Computed values

Formula, Symmetry, System, Theory, Remark, Result
the gas-phase dissociative electron attachment e⁻ + InMe(NH3) → In(NH3)⁻ (as loosely held pieces) + CH3, -, -, B2GP-PLYP-D3(BJ)//ωB97X-D3(BJ), not checked against measurements, 0 K thermochemical threshold energy 2.12 eV
amorphous Ga₂O₃ (a-Ga₂O₃), -, "Ga atom (with a share of the trapped electrons; neighbours O at 1.90, 1.91 and 1.96 Å; nearest metal Ga at 2.49 Å; 1.59 Å from the defect) at an O vacancy holding one H (charge -1; as H on metal; the missing O was bonded to 3 Ga; nearest metals Ga at 1.6 Å, Ga at 1.6 Å, Ga at 2.1 Å, Ga at 3.3 Å and Ga at 3.4 Å)", LAK on r2SCAN geometries, "such values missed their lab check; a learned potential made the glass; metals trap two of the electrons, and in HSE06 such forms are almost never as stable as charge +1", ⁷¹Ga quadrupole coupling constant (C_Q) -30.4 MHz; η (EFG) 0.21
w-Al₀.₈₃Sc₀.₁₇N:In with In at 2.08% of cation sites, -, "unstressed, disorder represented by a single Al₃₉Sc₈InN₄₈ quasirandom cell", DFT-PBEsol, -, static dielectric constant perpendicular to c at fixed strain 9.23; ε33^S (static) 11.57
bare r-SnO₂(110) (r = rutile), -, "reaction Sn(CF3COO)2* + CF3COOH(g) → Sn(CF3COO)3* + H* (on O) at a top Sn atom (originally bonded to 5 O), 1.29 nm² supercell", RPBE//r2SCAN+rVV10, not checked against measurements; a state may be metastable; sensitive to the slab's thickness, ΔE_uptake of the ligand -0.19 eV
gaseous Si(NH2)(NMe2)3, -, name: aminotris(dimethylamino)silane, binary-encounter-Bethe (BEB) theory on Hartree-Fock orbitals with an ωB97M-V threshold, not checked against measurements, total electron-impact ionization cross section at the peak 28.4 Å²; electron energy E_max at peak ionization cross section 76 eV
"stepped 4H-SiC(0001) surface with bilayer steps, H-terminated except at the reaction site", -, "reaction CH3* + H* → CH2* + H2(g) (elimination from an adsorbed fragment; the group's H leaves with the other site's H, and its C atom bonds to that site) at an atom of a step's edge and a top atom bonded to it (C-CH3 and Si-H), 2.62 nm² supercell", ωB97M-V//r2SCAN+rVV10 with a CCSD(T) cluster correction, not checked against measurements, "reaction energy including product desorption 2.47 eV; reaction energy, final state = products on the surface before desorption 2.42 eV; product desorption energy 0.05 eV"
β-silicon nitride, "P6₃/m, hexagonal", "substitutional Be on the Si site (Be_Si), -2 charge state, excluding phonon scattering by free carriers, isotropic average", HSE06 (partly with r2SCAN force constants) + T-matrix and Boltzmann transport, the same calculation in r2SCAN missed its lab check on dopants that give free carriers; the defect's scattering is probably a little low; the change in the bonds probably reaches beyond the atoms calculated; this method makes the pure crystal's conductivity far too high; a defect's relative effect may be much too large, defect concentration at which κ_latt(300 K) is 10% below its defect-free value 3.4e+19 per cm³; defect concentration at which κ_latt(300 K) is 50% below its defect-free value 5.8e+20 per cm³
a single Cu adatom on Ru(0001) with Au in a quarter of its top layer, -, -, r2SCAN+rVV10, this method missed its lab check on metal adatoms; the slab's magnetism may be an artefact; the added element's arrangement is assumed, atomic adsorption energy with respect to the isolated atom (negative means binding) -3.524 eV
clean α-Al₂O₃(0001) surface, -, "Hf atom (bonded to 4 N, and to 3 O of the surface) of intact adsorbed Hf(NEtMe)4, areal coverage of 0.73 per square nanometer", HSE06 ΔSCF on r2SCAN+rVV10 geometries, not checked against measurements; less sure for a transition metal in a compound, Hf 4f7/2 core-level shift (CLS) referenced to Hf coordinated by 4 N in the free Hf(NEtMe)4 molecule 1.87 eV
the reaction Ni(dmap)2* → Ni(dmap)* + dmap* on Al/Ni-terminated NiAl(110), -, dmap: 1-dimethylamino-2-propoxide, RPBE//rev-vdW-DF2, this method puts whole depositions too far uphill, "reaction energy E_rxn, non-interacting separate adsorbates -1.08 eV"
gas-phase reaction cyclo[C(CH3)CH2CH2CHCHCH] → cyclo[C(CH3)CH2CHCHCHCH] + H, -, -, ωB97M(2)//PBE0-D3(BJ), -, reaction enthalpy at 298 K 316.1 kJ mol⁻¹
a-HfO₂ (6.7 OH/nm²), -, "reaction [I]* + Hf(NMe2)4 → NMe2* + [I]Hf(NMe2)3 (Hf(NMe2)4 = tetrakis(dimethylamido)hafnium) at a full inhibitor layer of iodoethane (bound by EtI → C2H5* + I*; 1.7 per nm²), less one molecule per cell,, surface cell area 1.19 nm²", optB88-vdW//r2SCAN+rVV10, not checked against measurements; one patch of a glass that a learned potential made; other bonds change too; the separated products may be too high, "reaction energy to the fully separated products, referenced to the separated reactants -0.72 eV"